Computed values

With r2SCAN+U, we obtain for Sr6YCr(BO3)6 (R-3) an electron density of states mass of 7.4 m_e, an effective density of conduction states at 300 K of 5.1e+20 per cm³, a distance to the next conduction band of its spin of 0.00 eV, a distance to the conduction bottom of the other spin of 0.69 eV, a hole mass of 20 m_e and a hole density of states mass of 12 m_e.
With r2SCAN+U+rVV10, we obtain for TlYCrBr6 (C2) an electron density of states mass of 8.4 m_e, an effective density of conduction states at 300 K of 6.1e+20 per cm³, a distance to the next conduction band of its spin of 1.47 eV, a distance to the conduction bottom of the other spin of 1.42 eV, a hole mass of 5.4 m_e and a hole density of states mass of 5.4 m_e.
With r²SCAN, we obtain for ZnRhF6 (R-3) an electron density of states mass of 8.3 m_e, an effective density of conduction states at 300 K of 6e+20 per cm³, a distance to the next conduction band of its spin of 2.30 eV, a distance to the conduction bottom of the other spin of 1.95 eV, a hole mass of 9.9 m_e and a hole density of states mass of 20 m_e.
Calculations on monoclinic RbTaOCl4 (#5) with r2SCAN+rVV10 yield an electron density of states mass of 2.4 m_e, an effective density of conduction states at 300 K of 9.4e+19 per cm³, a distance to the next conduction band of 0.31 eV, a hole mass of 2.4 m_e, a hole density of states mass of 5.4 m_e and an effective density of valence states at 300 K of 3.1e+20 per cm³.
With r2SCAN+rVV10, we obtain for monoclinic RbLiCdCl4 (#11) an electron density of states mass of 0.52 m_e, an effective density of conduction states at 300 K of 9.4e+18 per cm³, a distance to the next conduction band of 0.68 eV, a hole mass of 1.9 m_e, a hole density of states mass of 3.1 m_e and an effective density of valence states at 300 K of 1.4e+20 per cm³.
With r²SCAN, we obtain for orthorhombic Y2WO6 (#19) an electron density of states mass of 4.5 m_e, an effective density of conduction states at 300 K of 2.4e+20 per cm³, a distance to the next conduction band of 0.00 eV, a hole mass of 6.3 m_e, a hole density of states mass of 7.2 m_e and an effective density of valence states at 300 K of 4.8e+20 per cm³.
With r2SCAN+rVV10, we obtain for VSe4 (C2/c) an electron density of states mass of 0.87 m_e, an effective density of conduction states at 300 K of 2.1e+19 per cm³, a distance to the next conduction band of its spin of 0.07 eV, a hole mass of 2.9 m_e, a hole density of states mass of 3.1 m_e and an effective density of valence states at 300 K of 1.4e+20 per cm³.
Calculations on C5H6ClN3O3 (P21/c) with r2SCAN+rVV10 yield an electron density of states mass of 6.8 m_e, an effective density of conduction states at 300 K of 4.4e+20 per cm³, a distance to the next conduction band of 0.00 eV, a hole mass of 9.5 m_e, a hole density of states mass of 11 m_e and an effective density of valence states at 300 K of 9.3e+20 per cm³.
Calculations on Tl2Ca3Cl8 (C2/m) with r2SCAN+rVV10 yield an electron density of states mass of 2.8 m_e, an effective density of conduction states at 300 K of 1.2e+20 per cm³, a distance to the next conduction band of 0.03 eV, a hole mass of 2.6 m_e, a hole density of states mass of 5.0 m_e and an effective density of valence states at 300 K of 2.8e+20 per cm³.
With r²SCAN, we obtain for Fr3Y(AsO4)2 (P-3m1) an electron density of states mass of 0.37 m_e, an effective density of conduction states at 300 K of 5.7e+18 per cm³, a distance to the next conduction band of 1.35 eV, a hole mass of 6.4 m_e, a hole density of states mass of 12 m_e and an effective density of valence states at 300 K of 1e+21 per cm³.
With r2SCAN+rVV10, we obtain for monoclinic Pb(SeH)Br (#12) an electron density of states mass of 0.99 m_e, an effective density of conduction states at 300 K of 2.5e+19 per cm³, a distance to the next conduction band of 0.88 eV, a hole mass of 0.95 m_e, a hole density of states mass of 1.9 m_e and an effective density of valence states at 300 K of 6.3e+19 per cm³.
Calculations on monoclinic K3Cr(PO4)2 (#12) with r2SCAN+U yield an electron density of states mass of 20 m_e, an effective density of conduction states at 300 K of 2.2e+21 per cm³, a distance to the next conduction band of its spin of 0.08 eV, a hole mass of 5.8 m_e, a hole density of states mass of 8.4 m_e and an effective density of valence states at 300 K of 6.1e+20 per cm³.
Calculations on C3H5N (Pnma) with r2SCAN+rVV10 yield an electron density of states mass of 0.96 m_e, an effective density of conduction states at 300 K of 2.4e+19 per cm³, a distance to the next conduction band of 0.09 eV, a hole mass of 2.3 m_e, a hole density of states mass of 2.8 m_e and an effective density of valence states at 300 K of 1.1e+20 per cm³.
With r2SCAN+rVV10, we obtain for orthorhombic Rb3IrO2 (#58) an electron density of states mass of 13 m_e, an effective density of conduction states at 300 K of 1.2e+21 per cm³, a distance to the next conduction band of its spin of 0.00 eV, a hole density of states mass of 27 m_e, an effective density of valence states at 300 K of 3.5e+21 per cm³ and a distance to the next valence band of its spin of 0.00 eV.
With r²SCAN, we obtain for monoclinic MoMn2P12 (#15) an electron density of states mass of 2.1 m_e, an effective density of conduction states at 300 K of 7.8e+19 per cm³, a distance to the next conduction band of 0.61 eV, a hole mass of 3.8 m_e, a hole density of states mass of 4.9 m_e and an effective density of valence states at 300 K of 2.7e+20 per cm³.
With r²SCAN, we obtain for trigonal Cs3HgCd2F9 (#164) an electron density of states mass of 0.46 m_e, an effective density of conduction states at 300 K of 7.9e+18 per cm³, a distance to the next conduction band of 2.81 eV, a hole mass of 1.1 m_e, a hole density of states mass of 7.0 m_e and an effective density of valence states at 300 K of 4.7e+20 per cm³.
With r²SCAN, we obtain for triclinic SmBO3 (#2) an electron density of states mass of 5.3 m_e, an effective density of conduction states at 300 K of 3.1e+20 per cm³, a distance to the next conduction band of 0.15 eV, a hole mass of 2.6 m_e, a hole density of states mass of 3.2 m_e and an effective density of valence states at 300 K of 1.4e+20 per cm³.
Calculations on neodymium gallium garnet (Nd3Ga5O12) with r²SCAN yield an electron density of states mass of 0.34 m_e, an effective density of conduction states at 300 K of 5.1e+18 per cm³, a distance to the next conduction band of 0.80 eV, a hole mass of 7.5 m_e, a hole density of states mass of 11 m_e and an effective density of valence states at 300 K of 9.3e+20 per cm³.
Calculations on triclinic C4H14N3O12S2Tb (#2) with r2SCAN+rVV10 yield an electron density of states mass of 14 m_e, an effective density of conduction states at 300 K of 1.4e+21 per cm³, a distance to the next conduction band of 0.01 eV, a hole mass of 8.9 m_e, a hole density of states mass of 6.7 m_e and an effective density of valence states at 300 K of 4.3e+20 per cm³.
Calculations on orthorhombic GdPS (#62) with r²SCAN yield an electron density of states mass of 1.2 m_e, an effective density of conduction states at 300 K of 3.4e+19 per cm³, a distance to the next conduction band of its spin of 0.00 eV, a hole mass of 2.0 m_e, a hole density of states mass of 2.9 m_e and an effective density of valence states at 300 K of 1.2e+20 per cm³.
Calculations on orthorhombic Cs2Te5 (#63) with r2SCAN+rVV10 yield an electron density of states mass of 0.99 m_e, an effective density of conduction states at 300 K of 2.5e+19 per cm³, a distance to the next conduction band of 0.32 eV, a hole mass of 0.47 m_e, a hole density of states mass of 0.55 m_e and an effective density of valence states at 300 K of 1e+19 per cm³.
With r2SCAN+U+rVV10, we obtain for orthorhombic Rb4NiSbCl12 (#65) an electron density of states mass of 3.8 m_e, an effective density of conduction states at 300 K of 1.9e+20 per cm³, a distance to the next conduction band of its spin of 0.51 eV, a distance to the conduction bottom of the other spin of 0.37 eV, a hole mass of 4.1 m_e and a hole density of states mass of 4.5 m_e.
Calculations on triclinic C12H10CuIN4 (#2) with r2SCAN+rVV10 yield an electron density of states mass of 4.3 m_e, an effective density of conduction states at 300 K of 2.2e+20 per cm³, a distance to the next conduction band of 0.02 eV, a hole density of states mass of 21 m_e, an effective density of valence states at 300 K of 2.3e+21 per cm³ and a distance to the next valence band of 0.06 eV.
Calculations on TlGaSiF6 (P3m1) with r²SCAN yield an electron density of states mass of 6.1 m_e, an effective density of conduction states at 300 K of 3.7e+20 per cm³, a distance to the next conduction band of 0.29 eV, a hole mass of 3.0 m_e, a hole density of states mass of 8.4 m_e and an effective density of valence states at 300 K of 6.1e+20 per cm³.